K2PdF6 [P-3m1] was studied in hybrid DFT (HSE06), where its calculated band-gap energy equals 4.4 eV.
Within r²SCAN+rVV10, PbBiTe2Br [Pnma] is found to have a magnetization M of 0.0 μB per atom.
Ni4GaSi [Pmn21] was studied in DFT (PBEsol), where its D_calc equals 8.40 g/cm^3 and its DOS(EF) equals 0.34 per eV per atom.
AlHTe [P3m1] was studied in hybrid DFT (HSE06), where its calculated smallest direct gap equals 3.89 eV and its D_calc equals 3.01 g/cm^3.